Computed values

- [SiO$_2$(OH)$_2$]2- in aqueous media, tetrahedral, singlet: B3LYP-D4/C-PCM with 12 explicit outer waters mean Si–oxo bond distance 1.610 Å, average Si–O(hydroxide) bond length 1.679 Å, average number of solute–outer water hydrogen bonds with the solute as donor 2, average number of solute–outer water hydrogen bonds with the solute as acceptor 8